According to transition-state theory on optB88-vdW//r2SCAN+rVV10 (no better than guessing on published processes), the initial uptake of RuO4 with no inhibitor on clean W(110) compared with amorphous SiO$_{2}$ with an OH density of 4.1 nm⁻² (10 Pa precursor partial pressure) (remark: r2SCAN+rVV10 missed its lab check on sticking probabilities; first steps on ideal surfaces, not a film's selectivity; one patch of a glass that a learned potential made; the limits are for a further step that takes 1 s or no time; the slab has a lower form; this approach missed its lab check on selectivity; uptake on W(110) may be too high) has a lower limit of log10 of the uptake rate on W(110) over that on SiO2 (150 °C) of 10.1, a lower limit of log10 of the uptake rate on W(110) over that on SiO2 (250 °C) of 9.0, a lower limit of log10 of the uptake rate on W(110) over that on SiO2 (350 °C) of 8.2, a upper limit of log10 of the uptake rate on W(110) over that on SiO2 (150 °C) of 22.2, a upper limit of log10 of the uptake rate on W(110) over that on SiO2 (250 °C) of 21.1 and a upper limit of log10 of the uptake rate on W(110) over that on SiO2 (350 °C) of 20.3.